At the HSE06 level, Nb substituting for W in W2OF8 (C2/m) (1 in 6) (remark: doubtful: it includes the strain energy of another functional's geometry) shows a substitution energy of -3.12 eV.

At the SOGGA level, Fe substituting for Pt (site 2 of 2) in Hf2Pt2Se3Te5 (P1) (1 in 4) (remark: doubtful: it includes the strain energy of another functional's geometry) shows a substitution energy of 0.88 eV.

At the optPBE-vdW level, N substituting for O in Cs4RhO4 (I4/m) (1 in 16) (remark: not the ground state; doubtful: it includes the strain energy of another functional's geometry) shows a substitution energy of 3.74 eV.

At the r2SCAN+SOC level, Cd substituting for Bi in Sc4C2Bi (R-3m) (1 in 4) (remark: doubtful: it includes the strain energy of another functional's geometry) shows a substitution energy of 0.61 eV.

According to PBEsol, Cu substituting for Mg (site 2 of 3) in BaCa2Mg9 (C2/m) (1 in 27) has a substitution energy of 0.41 eV.

At the LDA level, a Pt-on-Ir substitution (PtIr) in D019 WIr₃ (1 in 18) (remark: doubtful: it includes the strain energy of another functional's geometry) shows a substitution energy of 0.39 eV.

According to PET-OMat-S (machine-learned potential), Si substituting for Bi in BiRhF6 (R-3) (1 in 4) has a substitution energy of -1.28 eV.

According to LDA, a P-on-S substitution (PS) (3-fold site) in Sb₂S₂Se (No. 12) (1 in 12) has a substitution energy of 1.24 eV.

At the HSE06 level, an Ir-on-Zn substitution (IrZn) in ZnTe (No. 216) (1 in 16) shows a substitution energy of 2.77 eV.

At the r2SCAN+rVV10 level, Te substituting for Ga in chalcopyrite CuGaSe2 (I-42d) (1 in 8) shows a substitution energy of 3.31 eV.

At the r2SCAN+rVV10 level, a P-on-O substitution (P_O) (1-fold site) in orthorhombic V₂O₅ (No. 59) (1 in 20) shows a substitution energy of 1.96 eV.

According to HSE06, Ga substituting for Zn (site 1 of 2) in MgZnO2 (Pmma) (1 in 8) has a substitution energy of 1.86 eV.

According to r2SCAN, a Cd-on-Al substitution (CdAl) (3-fold site) in Ga₂AlN₂As (No. 156) (1 in 6) has a substitution energy of 0.67 eV.

At the r2SCAN level, Pb substituting for Nb (6-fold site) in Nb3Si2 (P4/mbm) (1 in 18) shows a substitution energy of 4.78 eV.

At the PBEsol level, a Se-on-Te substitution (Se_Te) in V₃Te (No. 223) (1 in 8) shows a substitution energy of -0.34 eV.

At the SevenNet-0 (machine-learned potential) level, a F-on-N substitution (FN) (site 2 of 2) in Zr₈Al₄CN₃ (No. 164) (1 in 9) shows a substitution energy of 0.74 eV.

According to r2SCAN+rVV10, a C-on-O substitution (CO) (site 1 of 3) in Sr₃Fe₂O₇ (No. 139) (1 in 28) (remark: doubtful: it includes the strain energy of another functional's geometry) has a substitution energy of 6.50 eV.

According to HSE06, a Zn-on-Ge substitution (Zn_Ge) in V₅B₂Ge (No. 69) (1 in 4) has a substitution energy of 2.75 eV.

According to r2SCAN, a Hf-on-Al substitution (HfAl) in tetragonal Pt₃Al (No. 127) (1 in 8) has a substitution energy of -1.29 eV.

According to PBEsol, an Au-on-Ir substitution (AuIr) (14-fold site) in Zr₃Ir₄ (No. 148) (1 in 16) has a substitution energy of -0.02 eV.

At the HSE06 level, a Rh-on-Ir substitution (RhIr) (next to 6 Al, 4 Ir, 2 Ru and 2 Ti) in Ti₂Ru₃Ir₃Al₄ (No. 44) (1 in 6) shows a substitution energy of -0.18 eV.

At the SevenNet-0 (machine-learned potential) level, Na substituting for Ta in L12 TaRh3 (Pm-3m) (1 in 8) shows a substitution energy of 2.46 eV.

At the PET-OMAD-S (machine-learned potential) level, a Ca-on-Sr substitution (CaSr) (9-fold site) in SrGe₂ (No. 62) (1 in 8) shows a substitution energy of 0.11 eV.

According to HSE06, Sn substituting for V in WV2O6 (P42/mnm) (1 in 8) (remark: doubtful: it includes the strain energy of another functional's geometry) has a substitution energy of 4.04 eV.

According to r2SCAN, a Tl-on-Sn substitution (TlSn) (next to 6 Se) in Sn₂Ge₃SSe₄ (No. 8) (1 in 6) (remark: doubtful: it includes the strain energy of another functional's geometry) has a substitution energy of 0.02 eV.

According to BEEF-vdW, a Co-on-Mn substitution (CoMn) in tau-MnAl (1 in 16) (remark: doubtful: it includes the strain energy of another functional's geometry) has a substitution energy of -0.08 eV.

According to SCAN, Sn substituting for Nb in Ti2NbB4 (Immm) (1 in 5) (remark: doubtful: it includes the strain energy of another functional's geometry) has a substitution energy of 6.15 eV.

According to r2SCAN, an Ir-on-Ru substitution (IrRu) in L12 NbRu₃ (1 in 24) has a substitution energy of -0.81 eV.

According to r2SCAN+D3(BJ)-ATM, Mo substituting for Sb in KB2SbO6 (R-3) (1 in 4) has a substitution energy of -0.96 eV.

At the r2SCAN+rVV10 level, a Mn-on-Mg substitution (MnMg) in MgZr₃Ti₂ (No. 123) (1 in 4) shows a substitution energy of 0.45 eV.

At the PBEsol level, Sn substituting for Ga (site 2 of 7) in InGa7P5As3 (Pm) (1 in 28) (remark: doubtful) shows a substitution energy of 1.34 eV.

At the PBEsol level, a Cd-on-Ag substitution (CdAg) (9-fold site) in α-MgAgSb (1 in 8) (remark: doubtful: a label or description may not fit the structure that was computed) shows a substitution energy of 0.65 eV.